Computed values

Task: estimate the DFT-PBEsol result for monoclinic K2GaCoO4 in Pm (constrained to the K2AuCoO4 lattice).
Answer: computed E_gap 0.6 eV

Q: What does r2SCAN+D3(BJ) give for monoclinic Al2HfN2 in C2/m?
A: The computed E_gap is 0.0 eV.

Task: estimate the HSE06+D3(BJ) result for HfZrSe2Te2 in Cm (-3% biaxial strain in the (100) plane).
Answer: computed E_gap 0.0 eV

Q: What does TASK give for rhombohedral MgInAlO4 in R3m?
A: The computed E_gap is 4.4 eV.

Task: estimate the DFT-HSE06 result for SrCd2H6 in P-31m.
Answer: computed E_gap 2.4 eV

Q: What does ωB97X give for trigonal SrSc2TiO6 in P-3m1?
A: The computed E_gap is 8.1 eV.

Task: estimate the TPSSh result for orthorhombic KAu2PSe4 in I222.
Answer: computed E_gap 1.9 eV

Task: estimate the DFT-HSE06 result for trigonal AgIr2Sn2 in P-3m1.
Answer: computed E_gap 0.0 eV

Task: estimate the DFT-r2SCAN result for tetragonal FeRh2In in P4/mmm (at a pressure of 9 GPa).
Answer: computed E_gap 0.0 eV

Task: estimate the WC result for tetragonal MoMgZn2 in P4/mmm (constrained to the MoAgZn2 lattice).
Answer: computed E_gap 0.0 eV

Q: What does DFT-HSE06 give for rhombohedral HfNbMo3 in R3m (constrained to the TaNbMo3 lattice)?
A: The computed E_gap is 0.0 eV.

In the lab, BeO (P63mc) shows a band gap of 10.6 eV.
Task: estimate the r2SCANh result for wurtzite BeO.
Answer: computed E_gap 9.4 eV